Computed values

Task: estimate the r2SCAN+rVV10 result for a (210)-cut slab of B1-MgO (Fm-3m) with 26 cationic layers and vacuum on both sides (adsorbate-free) (remark: not checked against measurements).
Answer: average cation Bader charge in cation layer 13 from the surface (averaged over both surfaces) 1.67 e